[r2SCAN+rVV10] Ti-doped tetragonal Hf0.5Zr0.5O2 (P42/nmc) with 6.25% of the cation sites substituted, in-plane lattice fixed to the polar phase's (111) plane at -1% biaxial strain, most stable orientation of this phase, one Hf15Zr15Ti2O64 special quasirandom structure (remark: the tetragonal cell is distorted, and is tetragonal only on average): CN_eff(Ti) = 4.3, mean interatomic distance from Ti to its bonded neighbors = 1.882 Å, CN_eff(Hf) = 6.3, mean interatomic distance from Hf to its bonded neighbors = 2.115 Å, CN_eff(Zr) = 6.7, mean interatomic distance from Zr to its bonded neighbors = 2.149 Å